compound	symmetry	case	method	remark	result
ordered K0.5Li0.5NbO3	C2	Ti_Nb center (site 1 of 2), 1 in 6	DFT-PBEsol	-	substitution energy 1.3 eV
Rb2AgInBr6 (rubidium silver indium bromide)	Fm-3m	-	MACE-MPA-0 (machine-learned potential)	-	energy of formation -1.3 eV per atom
Cs3RbBr2I2	I4mm	-	revPBE	-	mean electron mass 0.35 electron masses
ordered AgAl0.5In0.5O2	P-31m	-	DFT-PBE	doubtful: it includes the strain energy of another functional's geometry	energy of mixing from AgInO2 and AgAlO2 in the P63/mmc structure 42.36 meV/atom
TaN	-	(11-20) film, about 9 Å thick, with W for the outermost Ta	DFT-HSE06	-	theoretical band gap 0.0 eV
TiCoNiAl intermetallic	P4mm	-	DFT (LDA)	doubtful: it includes the strain energy of another functional's geometry	energy of formation -0.5 eV per atom
ordered Zr0.5Ti0.5Si	P21/m	-	DFT (LDA)	-	volume 16 Å³ per atom
Ba3N (barium nitride)	P-31m	neutral V_N center, 24-atom cell, Ba-rich	MACE-MPA-0 (machine-learned potential)	-	defect formation energy 0.5 eV
Al2AsP	P3m1	(11-20) surface, 9.9 Å film	DFT-PBE	-	ionization potential 5.6 eV
CdHgZnS3	Imm2	-	DFT (LDA)	-	lowest optical phonon at the zone centre (negative if imaginary) 32.25 cm⁻¹
GdPt3 intermetallic	Pm-3m	(111) facet, 9.4 Å film	MACE-MPA-0 (machine-learned potential)	-	surface energy 1.4 J/m²
ordered Hg0.5Zn0.5S	Cm	Se_S center (site 3 of 6), 1 in 18	DFT-r2SCAN	-	substitution energy 0.0 eV
TiSnS4 (titanium tin sulfide)	C2/m	two-dimensional crystal, 2 layers	PBE+D3(BJ)	-	mean distance to the nearest neighbour 2.463 Å; height between the outermost atoms 8.625 Å; mean spacing of the layers 5.688 Å
Sn2GeSi5	R3m	neutral Si-on-Ge antisite, 32-atom cell, from the pure elements	DFT-PBEsol	-	defect formation energy 0.0 eV
ilmenite cadmium metastannate	R-3	-	DFT-r2SCAN	-	volume 13 Å³ per atom
CsCl-type AgLi(110) slab	Pm-3m	11.2 Å film	PET-MAD-S 1.6 (machine-learned potential)	-	surface energy 0.6 J/m²
sodium bismuth sulfide(010) slab	Fdd2	8.8 Å film	MACE-MPA-0 (machine-learned potential)	-	surface energy 0.3 J/m²
indium nitride	F-43m	-	DFT-PBE	-	highest zone-centre vibration of the computed cell 541.3 cm⁻¹
ordered Cs0.25Rb0.75Cl	Im-3m	-	MACE-MPA-0 (machine-learned potential)	-	energy of formation -2.0 eV per atom
CdHgS2	Cm	-	DFT-PBEsol	-	energy of mixing from CdS and HgS in the P63mc structure 3.585 meV/atom
TiAu4	I4/m	V substituting for Ti, 16.7% V	WC	-	density of states within about 0.4 eV of the Fermi level 0.543 states/eV per atom; spin polarisation near the Fermi level 21.07 %; net spin moment of the cell 2.253 μB; largest spin moment on one atom 2.228 μB
Cd3S2Se(11-20) slab	P3m1	8.5 Å film	rev-vdW-DF2	-	ionization potential 6.1 eV
SiSn	P63mc	-	PET-OMAD-S (machine-learned potential)	-	energy of formation 0.1 eV per atom
ordered Ga0.8Al0.2Sb	Cm	Si_Sb center (site 1 of 5), 1 in 15	MACE-MPA-0 (machine-learned potential)	-	substitution energy 0.7 eV